DFT results

| compound | case | theory | remark | total electron ionization cross section at 50 eV [Å²] | total electron ionization cross section at 70 eV [Å²] | total electron ionization cross section at 100 eV [Å²] | total electron ionization cross section at 200 eV [Å²] | total electron ionization cross section at 500 eV [Å²] | total electron ionization cross section at 1000 eV [Å²] |
|---|---|---|---|---|---|---|---|---|---|
| gaseous Ru(Me-amd)(CO)2 | name: dicarbonyl(N,N'-dimethylacetamidinato)ruthenium | binary-encounter-Bethe (BEB) theory on Hartree-Fock orbitals with an ωB97M-V threshold | not checked against measurements; Hartree-Fock's electronic state may differ from DFT's | 22.0 | 23.9 | 23.9 | 19.7 | 12.0 | 7.34 |
| gaseous Cu(NH3) | name: amminecopper | binary-encounter-Bethe (BEB) theory on Hartree-Fock orbitals with an ωB97M-V threshold | not checked against measurements; Hartree-Fock's electronic state may differ from DFT's | 6.69 | 6.94 | 6.83 | 5.87 | 3.91 | 2.55 |
| gaseous La(NH2)2 | name: diamidolanthanum | binary-encounter-Bethe (BEB) theory on Hartree-Fock orbitals with an ωB97M-V threshold | not checked against measurements; Hartree-Fock's electronic state may differ from DFT's | 11.9 | 12.0 | 11.3 | 8.61 | 4.94 | 2.97 |
| gaseous Ru(CO)(PH3) | name: carbonyl(phosphine)ruthenium | binary-encounter-Bethe (BEB) theory on Hartree-Fock orbitals with an ωB97M-V threshold | not checked against measurements; Hartree-Fock's electronic state may differ from DFT's; a ground state's spin is unsure | 13.3 | 13.9 | 13.5 | 10.8 | 6.40 | 3.90 |
| gaseous Ni(N2) | name: (dinitrogen)nickel | binary-encounter-Bethe (BEB) theory on Hartree-Fock orbitals with an ωB97M-V threshold | not checked against measurements; its ionization threshold is unsure; Hartree-Fock's electronic state may differ from DFT's | 5.21 | 5.78 | 5.96 | 5.36 | 3.61 | 2.34 |
| gaseous Mo(C4H6)(CO)2 | name: (butadiene)dicarbonylmolybdenum | binary-encounter-Bethe (BEB) theory on Hartree-Fock orbitals with an ωB97M-V threshold | not checked against measurements; Hartree-Fock's electronic state may differ from DFT's | 19.2 | 20.5 | 20.1 | 16.3 | 9.73 | 5.94 |
| gaseous Sn(NMe2)3 | name: tris(dimethylamido)tin | binary-encounter-Bethe (BEB) theory on Hartree-Fock orbitals with an ωB97M-V threshold | not checked against measurements | 25.6 | 27.1 | 26.3 | 20.8 | 12.1 | 7.34 |
| gaseous Ir(Me-amd)(cod) | name: (1,5-cyclooctadiene)(N,N'-dimethylacetamidinato)iridium | binary-encounter-Bethe (BEB) theory on Hartree-Fock orbitals with an ωB97M-V threshold | not checked against measurements; Hartree-Fock's electronic state may differ from DFT's | 38.2 | 40.5 | 39.5 | 31.4 | 18.5 | 11.2 |
| gaseous HfH3 | name: hafnium trihydride | binary-encounter-Bethe (BEB) theory on Hartree-Fock orbitals with an ωB97M-V threshold | not checked against measurements; Hartree-Fock's electronic state may differ from DFT's | 6.66 | 6.59 | 6.09 | 4.54 | 2.56 | 1.53 |
| gaseous Ge2 | name: digermanium | binary-encounter-Bethe (BEB) theory on Hartree-Fock orbitals with an ωB97M-V threshold | not checked against measurements | 9.43 | 8.76 | 7.65 | 5.23 | 2.75 | 1.59 |
| gaseous Ru(CO)3 | name: tricarbonylruthenium | binary-encounter-Bethe (BEB) theory on Hartree-Fock orbitals with an ωB97M-V threshold | not checked against measurements; Hartree-Fock's electronic state may differ from DFT's | 11.9 | 13.1 | 13.3 | 11.3 | 7.03 | 4.37 |
| gaseous Bi(NH2) | name: amidobismuth | binary-encounter-Bethe (BEB) theory on Hartree-Fock orbitals with an ωB97M-V threshold | not checked against measurements | 7.73 | 7.66 | 7.08 | 5.25 | 2.94 | 1.74 |